Calculated properties

r2SCAN+rVV10 predicts that a hexagonal CdS(11-20)/CuAlS2(110) stack has a work of separation (WoS) of 0.449 J/m², a shortest nearest-neighbour distance across the interface of 2.24 Å and an interface dipole potential step ΔV of -0.515 eV. G0W0 with spin-orbit coupling gives RbBeNbO4 [No. 159] a calculated energy gap of 6.91 eV. r2SCAN+rVV10 with HSE06 band edges predicts that the ZnGa2O4(110)/CoCr2O4(110) interface, coincidence cell 2 has a valence band discontinuity ΔEv (positive if higher in ZnGa2O4) of -1.55 eV and a conduction band discontinuity ΔEc (positive if higher in ZnGa2O4) of -0.981 eV. r2SCAN+rVV10 with HSE06 band edges gives the WSe2(0001)/NaNO3(0001) interface a valence band discontinuity ΔEv (positive if higher in WSe2) of 2.89 eV and a conduction band discontinuity ΔEc (positive if higher in WSe2) of -0.820 eV. r2SCAN+rVV10 predicts that a BaMoO3(100)/Bi(0001) stack, coincidence cell 2 has a work of separation (WoS) of 0.774 J/m², a shortest nearest-neighbour distance across the interface of 2.88 Å and a contact potential difference Φ(BaMoO3) − Φ(Bi) of -1.07 eV. r2SCAN+rVV10 gives a Ti2AlC(0001)/hexagonal GaN(10-10) stack a shortest nearest-neighbour distance across the interface of 2.02 Å and an interface dipole potential step ΔV of 0.684 eV. r2SCAN+rVV10 predicts that P63/mmc MoS2(0001) on P63mc PbI2(0001) [4H polytype] has a work of separation (WoS) of 0.230 J/m², a shortest nearest-neighbour distance across the interface of 3.58 Å and an interface dipole potential step ΔV of 0.0750 eV. r2SCAN+rVV10 with HSE06 band edges predicts that the CaTiO3(001)/LaTaO4(001) interface, coincidence cell 2 has a valence band discontinuity ΔEv (positive if higher in CaTiO3) of -0.612 eV and a conduction band discontinuity ΔEc (positive if higher in CaTiO3) of -1.68 eV. r2SCAN+rVV10 predicts that a Si(100)/hexagonal Si3N4(10-10) stack, coincidence cell 2 has a work of separation (WoS) of 2.69 J/m², a shortest nearest-neighbour distance across the interface of 1.82 Å and an interface dipole potential step ΔV of 0.0359 eV. r2SCAN+rVV10 predicts that I4/mmm In(101) on P6/mmm MgB2(10-11) has a work of separation (WoS) of 1.44 J/m², a shortest nearest-neighbour distance across the interface of 2.40 Å and a contact potential difference Φ(In) − Φ(MgB2) of 0.425 eV. r2SCAN predicts that anatase (TiO2) has a compression modulus of 199 GPa. Experiment gives it a bulk modulus of 190 GPa (anatase, 298 K, isothermal). r2SCAN+rVV10 predicts that an Au(111)/Al(111) stack has a work of separation (WoS) of 2.55 J/m², a shortest nearest-neighbour distance across the interface of 2.51 Å and a contact potential difference Φ(Au) − Φ(Al) of 1.13 eV. r2SCAN+rVV10 gives P21/c MoO2(100) on R-3 CaPtF6(01-12) a shortest nearest-neighbour distance across the interface of 2.04 Å and an interface dipole potential step ΔV of -1.95 eV. r2SCAN+rVV10 with HSE06 band edges gives the HfTe2(0001)/rhombohedral Al2O3(0001) interface (remark: this method failed a lab check: a barrier's change between two metals on one substrate) a ΦBn of 6.13 eV and a ΦBp of 2.06 eV. DD-r2SCANH gives MgS2 [No. 205] an energy by which the lowest direct gap exceeds the band gap with the DD-r2SCANH functional of 0.18 eV. r2SCAN predicts that an Os/AlSb(001) Schottky junction has an interface energy per unit area of 1.53 J/m².